{"formula": "Zr2NbVN4", "sg": "P3m1", "xc": "MACE-MPA-0 (machine-learned potential)", "lowest optical phonon frequency at Γ (imaginary shown as negative) [cm-1]": 103.2}
{"formula": "In2Ga2S5Se", "sg": "C2", "case": "-3% uniaxial strain along [100]", "xc": "r²SCAN", "lowest optical phonon frequency at Γ (imaginary shown as negative) [cm-1]": 56.49}
{"formula": "HfAlSe", "sg": "P4/nmm", "xc": "HSE", "remark": "without LO-TO splitting", "highest phonon wavenumber at q = 0 (without LO–TO splitting) [cm-1]": 397}
{"formula": "La3 N1 O1 S2", "sg": "C2/m, No. 12", "xc": "r²SCAN", "remark": "without LO-TO splitting", "highest phonon wavenumber at q = 0 (without LO–TO splitting) [cm-1]": 534}
{"formula": "Be4 Cd1 Te5", "sg": "I-4m2, No. 119", "xc": "LDA", "directional harmonic mean hole mass ⟨1/mh*⟩⁻¹ [m0]": 0.307}
{"formula": "TiNiCuAl", "sg": "F-43m", "xc": "r2SCAN+rVV10", "D(E) averaged from about 0.2 eV below to about 0.2 eV above EF [states/eV per atom]": 0.477, "mean carrier speed at the Fermi energy [10⁵ m/s]": 3.313}
{"formula": "As1 Cd2 O6 Y1", "sg": "R3, No. 146", "xc": "GGA-PBEsol", "B0 [GPa]": 158}
{"formula": "aluminum oxide", "sg": "P63/mmc, No. 194", "xc": "MACE-MPA-0 (machine-learned potential)", "lowest optical phonon frequency at Γ (imaginary shown as negative) [cm-1]": 152.3}